{"formula": "gaseous CCl2I", "case": "name: dichloroiodomethyl radical", "xc": "binary-encounter-Bethe (BEB) theory on Hartree-Fock orbitals with an ωB97M-V threshold", "remark": "this method missed its lab check", "maximum of the total ionization cross section σ_ion(E) for electron collisions [Å²]": 12.7}